Calculated properties

Formula, System, Theory, Remark, Result
dissociation of adsorbed IrF6 into adsorbed IrF5 and F on CH3-precovered Ir(211) (6.4 CH3 per nm²), slab cell with a surface area of 1.09 nm², harmonic transition-state theory on optB88-vdW//rev-vdW-DF2, "the same calculation in rev-vdW-DF2 missed its lab check on clean surfaces' barriers; may be too fast, as any rise to the separated fragments isn't counted", "log10(k1/s⁻¹), forward step, T = 200 °C 9.1; log10(k1/s⁻¹), forward step, T = 300 °C 9.7; log10(k1/s⁻¹), forward step, T = 400 °C 10.2; log10(reaction probability per collision from the gas) at 300 °C, site blocking by the layer ignored 0.0"
dissociation of adsorbed MoO2Cl2 into adsorbed MoO2Cl and Cl on CH3-precovered Mo(110) (3.6 CH3 per nm²), slab cell with a surface area of 1.12 nm², harmonic transition-state theory on optB88-vdW//rev-vdW-DF2, "the same calculation in rev-vdW-DF2 missed its lab check on clean surfaces' barriers; may be too fast, as any rise to the separated fragments isn't counted", "log10(k1/s⁻¹), forward step, T = 200 °C 7.5; log10(k1/s⁻¹), forward step, T = 300 °C 8.3; log10(k1/s⁻¹), forward step, T = 400 °C 8.9"
"cleavage of fluorine from surface-bound AlHF2, with AlHF and F both staying adsorbed, on Ni2Al3(10-11) terminated by aluminum", -, harmonic transition-state theory on rev-vdW-DF2, this method missed its lab check on barriers, "log10(k1/s⁻¹), forward step, T = 200 °C 7.6; log10(k1/s⁻¹), forward step, T = 300 °C 8.6; log10(k1/s⁻¹), forward step, T = 400 °C 9.3; log10 kb (s⁻¹ per site, unit coverages) at 300 °C 9.7; log10 of the reaction probability per gas-surface collision at 300 °C 0.0"
dissociation of adsorbed AlCl3 into adsorbed AlCl2 and Cl on Al/Rh-terminated RhAl(110) at a preadsorbed Rh coverage of 15.8 nm⁻², slab cell with a surface area of 1.01 nm², harmonic transition-state theory on RPBE//rev-vdW-DF2, "an adsorbed state may be short-lived; may be too fast, as any rise to the separated fragments isn't counted", "log10(k1/s⁻¹), forward step, T = 200 °C 11.8; log10(k1/s⁻¹), forward step, T = 300 °C 12.0; log10(k1/s⁻¹), forward step, T = 400 °C 12.1"
dissociation of adsorbed (CH3)2NNH2 to adsorbed N(CH3)2 and NH2 on the Ru(0001) surface with CH2CHCH2 preadsorbed at a coverage of 2.9 nm⁻², slab cell with a surface area of 1.02 nm², harmonic transition-state theory on r²SCAN+rVV10//rev-vdW-DF2, "the same calculation in rev-vdW-DF2 missed its lab check on clean surfaces' barriers; may be too fast, as any rise to the separated fragments isn't counted", "log10(k1/s⁻¹), forward step, T = 200 °C 8.4; log10(k1/s⁻¹), forward step, T = 300 °C 9.2; log10(k1/s⁻¹), forward step, T = 400 °C 9.8"
reaction Al(C2H5)2(dmap)* → Al(C2H5)(dmap)* + C2H5* on Al-terminated NiAl(100), dmap: 1-dimethylamino-2-propoxide, harmonic transition-state theory on rev-vdW-DF2, this method missed its lab check on barriers; no saddle was found on the path, "log10(k1/s⁻¹), forward step, T = 200 °C 13.0; log10(k1/s⁻¹), forward step, T = 300 °C 13.1; log10(k1/s⁻¹), forward step, T = 400 °C 13.1; log10 kb (s⁻¹ per site, unit coverages) at 300 °C 5.7; log10 of the reaction probability per gas-surface collision at 300 °C 0.0"
reaction Al(CH3CH(CH2)CH3)I* → AlI* + CH3CH(CH2)CH3* on Al/Cu-terminated θ-CuAl2(101), -, harmonic transition-state theory on r²SCAN+rVV10//rev-vdW-DF2, the same calculation in rev-vdW-DF2 missed its lab check on barriers, "log10(k1/s⁻¹), forward step, T = 200 °C 4.8; log10(k1/s⁻¹), forward step, T = 300 °C 6.2; log10(k1/s⁻¹), forward step, T = 400 °C 7.1; log10 kb (s⁻¹ per site, unit coverages) at 300 °C 6.6"
the reaction cyclo[C(CH3)(SiH)CHCHCHCH]* → cyclo[C(CH3)(Si)CHCHCHCH]* + H* on Si-terminated HfSi(210) (axes b < c < a), -, harmonic transition-state theory on r²SCAN+rVV10//rev-vdW-DF2, the same calculation in rev-vdW-DF2 missed its lab check on barriers, "log10(k1/s⁻¹), forward step, T = 200 °C 7.2; log10(k1/s⁻¹), forward step, T = 300 °C 8.3; log10(k1/s⁻¹), forward step, T = 400 °C 9.1; log10 kb (s⁻¹ per site, unit coverages) at 300 °C 10.6"
dissociation step *CCHCHCCHC → *CCHCHC + *CHC on the (110) facet of RuAl terminated by both Al and Ru, -, harmonic transition-state theory on rev-vdW-DF2, this method missed its lab check on barriers, "log10(k1/s⁻¹), forward step, T = 200 °C 1.8; log10(k1/s⁻¹), forward step, T = 300 °C 3.9; log10(k1/s⁻¹), forward step, T = 400 °C 5.4; log10 kb (s⁻¹ per site, unit coverages) at 300 °C 2.6"
"MoF6(ads) → MoF5(ads) + F(ads) on MoSi2(112) (tetragonal, Si termination, H precoverage 7.3 nm⁻²)", slab cell with a surface area of 1.24 nm², harmonic transition-state theory on r²SCAN+rVV10//rev-vdW-DF2, "the same calculation in rev-vdW-DF2 missed its lab check on clean surfaces' barriers; the layer rearranges into a higher form than its reference, and a lower one may exist; a ligand has nearly left the adsorbed molecule; the surface itself rearranges; the saddle is mainly another motion than the bond's breaking; may be too fast, as any rise to the separated fragments isn't counted", "log10(k1/s⁻¹), forward step, T = 200 °C 7.5; log10(k1/s⁻¹), forward step, T = 300 °C 8.4; log10(k1/s⁻¹), forward step, T = 400 °C 9.0"
NH3_ads + I_ads → NH2_ads + HI_ads on mixed Al/Cu-terminated η2-CuAl(001) (b < c < a), -, harmonic transition-state theory on r²SCAN+rVV10//rev-vdW-DF2, the same calculation in rev-vdW-DF2 missed its lab check on barriers; a lower minimum lies just before the saddle, log10 of the forward rate constant in site⁻¹ s⁻¹ at 200 °C and unit coverages -6.9; log10 of the forward rate constant in site⁻¹ s⁻¹ at 300 °C and unit coverages -3.2; log10 of the forward rate constant in site⁻¹ s⁻¹ at 400 °C and unit coverages -0.7
reaction NiCp(NO)* → Ni(cyclo[CCHCHCHCH])(NO)* + H* on Ni/Si-terminated NiSi(111) precovered with 2.6 H per nm², slab cell with a surface area of 1.16 nm², harmonic transition-state theory on RPBE//rev-vdW-DF2, "the layer rearranges into a higher form than its reference, and a lower one may exist; may be too fast, as any rise to the separated fragments isn't counted", "log10(k1/s⁻¹), forward step, T = 200 °C -1.6; log10(k1/s⁻¹), forward step, T = 300 °C 1.0; log10(k1/s⁻¹), forward step, T = 400 °C 2.8; log10(reaction probability per collision from the gas) at 300 °C, site blocking by the layer ignored -12.8"
dissociation of adsorbed CH2CHCH2 into adsorbed CH2CCH2 and H on Pt(111), -, harmonic transition-state theory on RPBE//rev-vdW-DF2, -, "log10(k1/s⁻¹), forward step, T = 200 °C 5.0; log10(k1/s⁻¹), forward step, T = 300 °C 6.5; log10(k1/s⁻¹), forward step, T = 400 °C 7.5; log10 kb (s⁻¹ per site, unit coverages) at 300 °C 7.7"
reaction Rh(EtCp)(CO)2* → Rh(cyclo[C(CHCH3)CHCHCHCH])(CO)2* + H* on Rh(111) precovered with 1.3 (EtCp) per nm², slab cell with a surface area of 1.57 nm², harmonic transition-state theory on RPBE//rev-vdW-DF2, "may be too fast, as any rise to the separated fragments isn't counted", "log10(k1/s⁻¹), forward step, T = 200 °C 5.3; log10(k1/s⁻¹), forward step, T = 300 °C 6.6; log10(k1/s⁻¹), forward step, T = 400 °C 7.5; log10(reaction probability per collision from the gas) at 300 °C, site blocking by the layer ignored -3.8"
the reaction H2* → 2 H* on Ni-terminated δ-Ni2Si(100) (axes b < a < c) precovered with 2.9 PF3 per nm², 1.05 nm² cell, harmonic transition-state theory on rev-vdW-DF2, this method missed its lab check on clean surfaces' barriers, "log10(k1/s⁻¹), forward step, T = 200 °C 9.8; log10(k1/s⁻¹), forward step, T = 300 °C 10.4; log10(k1/s⁻¹), forward step, T = 400 °C 10.8; log10 kb (s⁻¹ per site, unit coverages) at 300 °C 9.7; log10(reaction probability per collision from the gas) at 300 °C, site blocking by the layer ignored -0.2"
bond scission in SiI2* yielding SiI* + I* on Si-terminated TaSi2(10-12) after adsorption of an additional 15.7 Si atoms nm⁻², slab cell with a surface area of 1.53 nm², harmonic transition-state theory on RPBE//rev-vdW-DF2, "the surface itself rearranges; the layer rearranges into a lower form than its reference; the barrier may be too high, as the path starts above the reactants' lowest state; counts from the reactant's rearranged layer; the top may be too high, as its layer is in a higher form than the reactant's; the layer is metastable", "log10(k1/s⁻¹), forward step, T = 200 °C 8.0; log10(k1/s⁻¹), forward step, T = 300 °C 8.8; log10(k1/s⁻¹), forward step, T = 400 °C 9.4; log10 kb (s⁻¹ per site, unit coverages) at 300 °C 6.8"